* a-InGaZnO4 model prepared by cooling at 270 K/ps, Zn atom (bonded to 5 O; 2.81 Å from the defect) at interstitial H (charge +1; as a hydroxyl; nearest metals Zn at 2.4 Å, Zn at 2.5 Å, Ga at 2.6 Å, In at 2.8 Å and Zn at 2.8 Å): r2SCAN (remark: not checked against measurements; a learned potential made the glass; includes a lasting rearrangement of the glass; without the cell's charged background, about 0.2 eV higher per unit of positive charge; with the core hole its sign may differ) Zn 1s BE shift (initial state only) vs. mean Zn BE of the defect-free film -0.10 eV, Zn 1s binding energy shift without final-state effects, relative to the same atom in the absence of the defect -0.13 eV